Calculated properties

At the RPBE level, an YCoC2(100) slab (space group Amm2) (remark: on (100), nearest to C and Co) shows a barrier to splitting gaseous N2 in RPBE of 2.07 eV, a barrier to splitting adsorbed N2 in RPBE of 2.71 eV, a transition-state energy for splitting N2 in RPBE of 2.07 eV and an energy of N2's fragments side by side in RPBE of 1.05 eV.